HSE06 hybrid DFT gives Ti2Ru3PtAl2 [P4/mmm] an average volume per atom of 14 Å3/atom.
sX-LDA predicts that KCaBN₂ [I-4m2] has a calculated min. direct gap of 1.816 eV.
HSEsol predicts that LiSeSbS [Pm] (+1.5% shear strain between [001] and [010]) (remark: doubtful: the k-points may have missed a band edge, or a crossing of bands) has a calculated min. direct gap of 0.194 eV.
r2SCAN meta-GGA gives lanthanum tungsten nitride (LaWN₃) [Cmcm] a ⟨ε_∞⟩ of 7.476 and a n_∞ (orientational average) of 2.734.
r2SCAN meta-GGA gives Cs₂Li₂SnO₄ [C2/m] (on the lattice of Rb2Li2SnO4) an average nearest-neighbor distance of 2.146 Å and an avg. NN distance at the Cs site (18 neighbors) of 3.191 Å.
HSE06 hybrid DFT gives TiPtAu₂ [P4/mmm] a DOS within ~0.2 eV of E_F of 0.359 states/eV per atom, a near-E_F spin polarization of 32.91 % and a highest spin moment of any atom of 1.373 μB.
DFT (PBEsol) predicts that CoNiAgIr [Pmm2] (-1% uniaxial strain along [010]) has a calculated energy band gap of 0.0 eV.
DFT (PBEsol) predicts that Mg₂ZnCd₃O₆ [P1] has a CBM effective mass of 0.16 m0.
PET-OMat-S (machine-learned potential) predicts that NbPt3 [Pm-3m] (remark: without LO-TO splitting) has an ω_max(Γ) of 158 1/cm.
r2SCAN meta-GGA gives Co2PtNi [I4/mmm] (-3% biaxial strain in the (100) plane) a calculated energy band gap of 0.0 eV.
LDA (VWN) predicts that Zr₂PtPd [Cmmm] has a DOS within ~0.2 eV of E_F of 1.081 states/eV per atom and a ⟨v_F⟩ of 4.450 10⁵ m/s.
HSE06 hybrid DFT gives Mg2Zn2S3Te [Cmmm] an average volume per atom of 19 Å3/atom.